DFT results

When TiMo₂PtS₈ (space group P3m1) is calculated with PBE+D3(BJ), the energy of formation is -0.77 eV per atom. We ran GGA-PBE on Si₆C₅ (space group C2/m) (remark: doubtful: it includes the strain energy of another functional's geometry) and found that its energy of formation is 0.58 eV per atom. When CaCdGe (space group P-62m) is calculated with PBE+D3(BJ), the energy of formation is -0.55 eV per atom. We ran RPBE on MgCdZn2O4 (space group P3m1) (remark: doubtful: it includes the strain energy of another functional's geometry) and found that its energy of formation is -1.45 eV per atom. We ran r2SCAN meta-GGA on PbGeMoO₆ (space group P312) (remark: doubtful: it includes the strain energy of another functional's geometry) and found that its energy of formation is -1.84 eV per atom. We ran PET-MAD-S 1.6 (machine-learned potential) on Ge₇Si₅ (space group C2) and found that its energy of formation is 0.00 eV per atom. As measured, GaP (F-43m) has a formation enthalpy of -102.5 kJ/mol (zincblende, 300 K). When GaP is calculated with DFT-LDA, the energy of formation is -0.43 eV per atom. When Fe₂Co₂₁B₆ (space group Fm-3m) is calculated with MACE-MPA-0 (machine-learned potential), the energy of formation is -0.17 eV per atom. When TaNb2VO10 (space group Pm) is calculated with GGA-PBE (remark: doubtful: it includes the strain energy of another functional's geometry), the energy of formation is -2.53 eV per atom. We ran r2SCAN meta-GGA on Sr₂Hf₂SiCl₅ (space group Immm) (remark: doubtful: it includes the strain energy of another functional's geometry) and found that its energy of formation is -1.76 eV per atom. We ran PET-MAD-S 1.6 (machine-learned potential) on AuLi2F3 (space group I4/mmm) (remark: doubtful: it relaxed to a cell whose proportions differ from the given one's by over 8%) and found that its energy of formation is -2.05 eV per atom. We ran MACE-MPA-0 (machine-learned potential) on CaZrFe₄ (space group F-43m) and found that its energy of formation is 0.03 eV per atom. When CdMgSSe (space group P3m1) is calculated with GGA-PBE, the energy of formation is -0.98 eV per atom. We ran GGA-PBEsol on Pb₂Sn₈Se₅Te₅ (space group Cm) and found that its energy of formation is -0.38 eV per atom. When ScInAl2N4 (space group P2/m) is calculated with PET-MAD-S 1.6 (machine-learned potential), the energy of formation is -1.18 eV per atom. When Nb₂ZrRe (space group P2/m) is calculated with BLYP (remark: doubtful: it includes the strain energy of another functional's geometry), the energy of formation is -0.04 eV per atom.